First-principles data

r2SCAN meta-GGA run on orthorhombic barium oxide (BaO) [#38] finished: E_form = -2.49 eV per atom [measured: BaO (Fm-3m): formation enthalpy = -554 kJ/mol (298 K)]
r2SCAN meta-GGA run on triclinic V2GaSn [#2] finished: crystallographic density D_x = 7.17 g/cm³, energy above the lowest-energy combination of other phases = 28 meV per atom, cohesive energy E_c = 4.05 eV per atom, electronic DOS g(E_F) = 0.42 per eV per atom
r2SCAN meta-GGA run on hexagonal ZrNbMn3Al [#186] finished: crystallographic density D_x = 6.57 g/cm³, energy above the lowest-energy combination of other phases = 17 meV per atom, cohesive energy E_c = 4.47 eV per atom, electronic DOS g(E_F) = 0.65 per eV per atom
r2SCAN meta-GGA run on LiTi2VN4 [I-4m2] finished: magnetic moment per atom = 0.00 Bohr magnetons per atom
r2SCAN+rVV10 run on tetragonal TiMoCo2Si2 [#122], (110) surface plane, no spin finished: WF = 4.47 eV
r2SCAN+rVV10 run on cubic BiIrO3 [#201] finished: E_form = -0.92 eV per atom
r2SCAN+rVV10 run on orthorhombic YPdAs [#62] finished: E_form = -1.32 eV per atom
r2SCAN meta-GGA run on tetragonal Ti5FeSb2 [#140] finished: E_form = -0.44 eV per atom